Computed values

tetragonal Hf₁₆Ni₃₁HgAl₁₆ (I4̄m2)
functional: LDA
magnetic moment: 0.00 μB per atom

monoclinic FeNiAs (Pm)
functional: r²SCAN
largest atomic moment: 2.89 μB
magnetisation: 0.00 T
size of the spin polarisation at Fermi level: 0.00 %
lead of parallel spins over the best other order: -73 meV per magnetic atom

rhombohedral BaSrNF (R3m)
functional: HSE06
calculated least direct gap: 2.50 eV
calculated band gap with spin-orbit coupling: 2.44 eV

triclinic Hg₂OCl₂ (P1̄)
functional: G₀W₀@r²SCAN
calculated band gap by G0W0: 3.18 eV

orthorhombic YAu₃ (Pmmn), (101) surface plane
functional: r²SCAN
work function: 4.67 eV

trigonal KMo₄C₁₄S₈ (P3)
functional: r²SCAN+rVV10
formation energy: -0.47 eV per atom

orthorhombic ordered MnCoNiSn₀.₅Ge₀.₅ (Pmmm), (112) surface plane
functional: RPBE
adsorption energy of O by RPBE: -0.14 eV
adsorption energy of C by RPBE: 1.87 eV
adsorption energy of C less that of O by RPBE: 2.02 eV

hexagonal Ti₉GeAs₈ (P6̄m2)
functional: r²SCAN+rVV10
formation energy: -1.01 eV per atom